Computed values

crystal & space group & case & method & remark & result & lab value \\
\hline
Al$_{2}$Hf$_{2}$C$_{3}$ & C2/m, #12 & - & PBEsol & - & atomic volume 12.5 A^3/atom & - \\
Sn$_{4}$GeSSe$_{9}$ & Cm, #8 & - & r2SCAN+D3(BJ) & - & atomic volume 25.3 A^3/atom & - \\
D019 SnNi$_{3}$ & - & - & PBEsol+DMFT & - & largest lasting magnetic moment of any d shell in the paramagnetic regime 0.091 μB; max. d-shell μ$_{inst}$ 0.985 μB; effective mass enhancement 1.513 & - \\
Pd$_{12}$MnHf$_{3}$ & P4/mmm, #123 & shear strain of +4.5% between the [001] and [110] directions & rMS-RPBEl & - & DOS near E$_{F}$ (about ±0.4 eV) 0.397 states/eV per atom; near-E$_{F}$ spin polarization 7.10 %; largest local spin magnetic moment μ$_{spin}$ 4.170 μB & - \\
SnY$_{4}$La$_{4}$Ge$_{3}$O$_{2}$ & Amm2, #38 & - & PBEsol & - & DOS near E$_{F}$ (about ±0.4 eV) 0.767 states/eV per atom & - \\
LaCu & P63/mmc & - & SevenNet-l3i5 (machine-learned potential) & doubtful: it relaxed to a cell whose proportions differ from the given one's by over 8% & bulk elastic modulus 45 GPa & - \\
La2CoO4 & Cmce & spins alternating (001) planes & r2SCAN & doubtful: it includes the strain energy of another functional's geometry & total energy with respect to the ferromagnetically initialised solution -36.64 meV per Co atom & - \\
Nb2MoAu2 & I4/mmm & - & PBEsol & - & bulk elastic modulus 214 GPa & - \\
Fe9Al2Zn & P-3m1 & - & PBEsol & - & lowest q = 0 optical phonon frequency ν$_{opt}$ (minus sign if imaginary) 128.7 cm-1 & - \\
HfCs$_{2}$Br$_{5}$I & I4mm, #107 & - & M11 & - & calculated minimum vertical band gap 8.732 eV; median photon energy of the optical transitions 14.49 eV & - \\
Sc$_{2}$GeO$_{5}$ & C2/c, #15 & [010] axis strained uniaxially by +2% & r2SCAN & - & a 10.85 Å; lattice parameter b 10.70 Å; c lattice constant 10.60 Å; density 3.936 g/cm3; average nearest-neighbor distance ⟨d$_{NN}$⟩ 1.868 Å; shortest Sc–neighbor distance in the first coordination shell 2.043 Å & - \\
NiCoB & Aem2, #39 & - & PET-OMat-S (machine-learned potential) & - & bulk elastic modulus 259 GPa & - \\
Mo$_{6}$Ti$_{7}$ & R$\bar{3}$m, #166 & (0001) plane strained biaxially by +1.5% & r2SCAN & - & out-of-plane strain ε$_{⊥}$ for the (0001) orientation -1.494 % & - \\
C$_{10}$H$_{7}$F$_{2}$N$_{3}$O & P$\bar{1}$, #2 & pressurized to 1.5 GPa & HSE06+D3 & doubtful & hole conductivity effective mass (directional harmonic mean) 1.952 m_e & - \\
PdHgIn4 & Imma & - & PET-MAD-S 1.6 (machine-learned potential) & - & v$_{t}$ (polycrystal) 1.434 km s⁻¹; Debye temperature derived from elastic moduli 166.7 K & - \\
OsP$_{4}$ & C222$_{1}$, #20 & - & r2SCAN & - & hole conductivity effective mass (directional harmonic mean) 0.368 m_e & - \\
SrAsH & R3m, #160 & (0001) plane strained biaxially by -1.5% & HSE06 & - & calculated minimum vertical band gap 2.339 eV; hole conductivity effective mass (directional harmonic mean) 0.271 m_e; median photon energy of the optical transitions 5.317 eV; strain energy per atom 2.539 meV per atom; average in-plane normal stress (+ tensile, − compressive) -1.176 GPa & - \\
ULi$_{3}$O$_{4}$ & P2/c, #13 & - & PBEsol+U & - & magnetic moment 0.12 μB/atom & - \\
TiSc$_{2}$Sr$_{3}$O$_{9}$ & P$\bar{3}$m1, #164 & - & vdW-DF2 & doubtful: it includes the strain energy of another functional's geometry & ΔH$_{f}$ -3.32 eV per atom & - \\
Bi2Te3 & R-3c & - & r2SCAN+rVV10 & doubtful: it includes the strain energy of another functional's geometry & ΔH$_{f}$ -0.15 eV per atom & Bi2Te3 (R-3m): formation enthalpy -77.4 kJ/mol (298 K) \\
SnCoTl$_{2}$Te$_{4}$ & I$\bar{4}$2m, #121 & - & SOGGA & - & magnetic moment 0.00 μB/atom & - \\
Cu2Ag6In & Immm & - & BLYP & - & DOS near E$_{F}$ (about ±0.2 eV) 0.302 states/eV per atom & - \\
Cs2NaTiCl6 & Fm-3m & at 1.5 GPa & PBEsol+DMFT & - & largest lasting magnetic moment of any d shell in the paramagnetic regime 0.991 μB; max. d-shell μ$_{inst}$ 1.382 μB & - \\
LiNi$_{5}$P & P4/mmm, #123 & [110] axis strained uniaxially by +4.5% & HSE06 & doubtful: the cells may be in different spin or electronic states, so their differences needn't come from the stated change & DOS near E$_{F}$ (about ±0.2 eV) 0.311 states/eV per atom; near-E$_{F}$ spin polarization -14.67 %; largest local spin magnetic moment μ$_{spin}$ 0.947 μB; strain energy per atom -6.052 meV per atom; σ$_{uniaxial}$ (tensile > 0) 7.127 GPa & - \\
Sc3Ru2Ga & P4/mmm & - & HSE06 & - & atomic volume 17.1 A^3/atom & - \\
NiFeCl$_{6}$ & P$\bar{3}$1m, #162 & - & r2SCAN+rVV10 & - & ΔH$_{f}$ -0.90 eV per atom & - \\
ordered GaSe$_{0.75}$S$_{0.25}$ & Cm, #8 & Cm-ordered, unlike-pair fraction 50% & HSE06+D3 & - & relative energy taking the Cm atomic ordering with 39% unlike-species pairs as zero -1.584 meV per atom & - \\
SnH$_{2}$F$_{2}$ & C2/c, #15 & pressurized to 4 GPa & rev-vdW-DF2 & - & atomic volume 10.3 A^3/atom & - \\
Rh$_{7}$Fe & I4/mmm, #139 & - & PET-OMat-S (machine-learned potential) & - & atomic volume 13.6 A^3/atom & - \\
Fe$_{3}$Al$_{2}$Ge & R$\bar{3}$m, #166 & - & PET-OMat-S (machine-learned potential) & not the ground state & bulk elastic modulus 134 GPa & - \\
Ag$_{2}$Mg$_{3}$P$_{2}$S & P4/mmm, #123 & pressurized to 8 GPa & LAK & - & DOS near E$_{F}$ (about ±0.2 eV) 0.352 states/eV per atom & - \\
Ti3Mo2Al & P4/mmm & at 12 GPa & v2-sregTM & - & DOS near E$_{F}$ (about ±0.2 eV) 0.992 states/eV per atom & - \\